Q: What does LAK on r²SCAN geometries give for an In atom (bonded to 6 O at 2.14 to 2.30 Å) in underdense amorphous InGaZnO$_4$ of density 5.24 g/cm³ (defect-free, quenched sample 2) (remark: such values missed their lab check, which had only other elements; a learned potential made the glass)?
A: The quadrupole coupling C_Q of ¹¹⁵In is 57 MHz.

Task: estimate the r²SCAN-D4//ωB97X-D3(BJ) result for gaseous ZrF4(NH3) (name: amminetetrafluorozirconium) (remark: not checked against measurements).
Answer: vertical ionization energy 12.02 eV and adiabatic ionization energy (the cation is in loosely held pieces) 10.20 eV

Task: estimate the r²SCAN+rVV10 result for the reaction AlEt3 → AlEt2* + Et* (AlEt3 = triethylaluminium) at a full inhibitor layer of butanethiol (bound by BuSH → C4H9S* + ½ H2; 5.9 per nm²) on pristine Mo(110) (1.54 nm² cell) (remark: an unconfirmed saddle; the inhibitors move aside, over an unknown barrier).
Answer: reacting Al-C distance at the transition state 2.42 Å, reacting Al-Mo distance at the transition state 3.96 Å and reacting C-Mo distance at the transition state 2.86 Å

Q: What does r²SCAN ΔSCF on r²SCAN+rVV10 geometries give for a Cl atom (bonded to Ta) of intact adsorbed TaCl5 on bare TiSi$_2$ (001) substrate (C54 phase) (coverage 0.64 per nm²) (remark: its lab check passed, but had no case like this; the thin slab distorts; the surface is metastable, as it has a lower form; at best metastable, as a reacted form is lower; a charge-transfer final state, so the main line may lie higher)?
A: The core-level Cl 2p3/2 binding energy (from the Fermi level, calibrated to one measured line) is 197.37 eV.

Task: estimate the CCSD(T) with measured sublimation enthalpies and rev-vdW-DF2's formation energy of the solid result for the reaction 3 Ir(CH2CHCH2)3(g) + 5 SiH3CH3(g) → Ir3Si5(s) + 9 CH3CHCH2(g) + 5/2 C2H4(g) + 11/2 H2(g).
Answer: reaction enthalpy at 298 K -7.31 eV

Task: estimate the transition-state theory on rev-vdW-DF2//r²SCAN+rVV10 result for the reaction Ge2H6(g) → GeH3* + GeH3* (dissociative adsorption; the two halves go to facing atoms of two dimer rows) at whichever two nearby dimer atoms give the lowest path (bare Si and bare Si) on clean Si(001)-(2×1) under +1.5% biaxial strain (2.44 nm² cell) (remark: r2SCAN+rVV10 missed its lab check on barriers; a barrierless path may exist; a spin crossing wasn't calculated; the path was followed in a higher electronic state).
Answer: log10 of the rate constant of crossing the barrier in s⁻¹ (from the adsorbed state, 800 °C) 10.6 and log10 of the rate constant of crossing the barrier in s⁻¹ (from the adsorbed state, 1000 °C) 10.9

Q: What does transition-state theory on r²SCAN+rVV10 give for the reaction [C2H2N3]* + Mo(CO)6 → [C2H2N3]Mo(CO)5* + CO at a full inhibitor layer of 1,2,4-triazole (bound by triazole + OH* → C2H2N3* + H2O; 2.7 per nm²) on a-Al$_2$O$_3$ with a surface OH coverage of 7.2 per nm² (1.11 nm² cell, gas at 10 Pa) (remark: not checked against measurements; an unconfirmed saddle; one patch of a glass that a learned potential made; the slab has a lower form; with estimated vibrations)?
A: The log10 of the net rate per site in s⁻¹, ignoring competing reactions (150 °C) is -11.2, the log10 of the net rate per site in s⁻¹, ignoring competing reactions (250 °C) is -9.0 and the log10 of the net rate per site in s⁻¹, ignoring competing reactions (350 °C) is -7.5.

Task: estimate the LAK on r²SCAN geometries result for an In atom (bonded to 6 O; 3.15 Å from the defect) at interstitial H (charge +1; as a hydroxyl; nearest metals In at 2.5 Å, In at 2.6 Å, In at 2.9 Å, In at 3.2 Å and Zn at 3.2 Å) in In-Zn-O in the amorphous phase (In:Zn at. ratio 1:1) (remark: such values missed their lab check, which had only other elements; a learned potential made the glass; includes a lasting rearrangement of the glass).
Answer: quadrupole coupling C_Q of ¹¹⁵In 235 MHz

Task: estimate the r²SCAN with semicore states result for an In atom (bonded to 5 O at 2.08 to 2.29 Å) in amorphous In2O3 (defect-free, quenched sample 1) (remark: such values missed their lab check, which had only other elements; a learned potential made the glass; the sign means little, as η is near 1).
Answer: quadrupole coupling C_Q of ¹¹⁵In 121 MHz

Q: What does r²SCAN+rVV10 give for the short-circuited TiN(111)/Pca2_1-Hf$_{0.5}$Zr$_{0.5}$O$_2$(001)/TiN(111) heterostructure with each electrode terminated by its Ti plane (8 cation planes thick, ordered alloy, rock-salt TiN strained to fit the film, abrupt single-domain model, polarization counted from cubic fluorite, with 1/2 F added for each outermost cation at its top interface, at the top electrode) (remark: this method missed its lab check; sensitive to spin; includes any change in the interface's bonding)?
A: The change in the electron barrier on polarization switching (pointing away from the electrode minus toward it) is -0.19 eV, the change in the electron barrier on polarization switching (pointing away from the electrode minus toward it, scaled to a thick film) is -0.20 eV and the effective screening length is -0.016 Å.

Q: What does r²SCAN + transition-state theory with a kT/h prefactor give for an O3≡Si• dangling bond near the SiO$_2$/Si$_{0.75}$Ge$_{0.25}$(001) interface, with the Si$_{0.75}$Ge$_{0.25}$ pseudomorphically strained to Si (3.6 Å into the amorphous SiO2 from interface 2, total charge 0, reaction: Si-H + H2O → Si-OH + H2) (remark: one path at one site in one model; not checked against measurements)?
A: The log10 of the zero-point-corrected forward rate per second (at 125 °C) is -4.3 and the log10 of the zero-point-corrected forward rate per second (at 400 °C) is 3.0.

Task: estimate the PBE0-D3(BJ) on r²SCAN+rVV10 geometries result for one Ar atom in ZrO$_2$ glass (at one cell's bottleneck, in a ring of 5 Zr and 5 O atoms, centred 1.39 Å from the nearest atom of the undisturbed glass, closest contact Ar to O 2.55 Å) (remark: not checked against measurements; a learned potential made the glass; bonds of the glass change; a lower path may be missing).
Answer: barrier to permeation (highest point of the easiest path through the glass, relative to the free gas) 5.55 eV and barrier to diffusion (highest point of the easiest path through the glass, relative to the lowest site) 3.59 eV